Simulation summary

According to r2SCAN+rVV10, an isolated Ta adatom on monolayer WSe₂ under 1.5% biaxial tensile strain (remark: the adatom is metastable, as it's lower once it enters or rearranges the surface) has a distance to the nearest Se atom (at its lowest site) of 2.53 Å, a height above the clean surface's outermost atom (at its lowest site) of 1.58 Å, a Bader charge (at its lowest site) of 0.73 e and a magnitude of its Hirshfeld spin moment (at its lowest site) of 3.01 μB.